Calculated properties

According to r2SCAN meta-GGA, NiRh5Se8 in F-43m has a mean Bader charge on nickel atoms of 0.37 e, a mean Bader charge on rhodium atoms of 0.28 e and a mean Bader charge on selenium atoms of -0.22 e.

According to r2SCAN meta-GGA, Cu4Ga3SnSr2 in P-4m2 has a DOS at the Fermi level (SOC included) of 0.42 per eV per atom.